Computed values

- Ba3In2TeO9 in Immm: r²SCAN heat of formation -2.29 eV per atom
- Ta5Mo3 in C2/m: r²SCAN heat of formation -0.16 eV per atom
- FePSe in P21/c: r²SCAN heat of formation -0.39 eV per atom
- BiInSn2Se5 in Cmc21: r2SCAN+rVV10 heat of formation -0.49 eV per atom
- IrRu5Hf6 in Immm: r²SCAN heat of formation -0.88 eV per atom
- IrSe2 in Pnma: r²SCAN heat of formation -0.42 eV per atom
- InZnF3 in Cmcm: r2SCAN+rVV10 heat of formation -2.27 eV per atom
- ordered Ni3Sn0.2Ge0.8 in P4/mmm: r²SCAN heat of formation -0.22 eV per atom
- MgYLa2 in P4mm: r²SCAN heat of formation -0.05 eV per atom
- C17H15BF2N2O2 in P-1: r2SCAN+rVV10 heat of formation -0.32 eV per atom
- KGaAl2I8 in P-3: r2SCAN+rVV10 heat of formation -0.83 eV per atom
- EuNaK2Cl6 in R-3m: r2SCAN+rVV10 heat of formation -2.25 eV per atom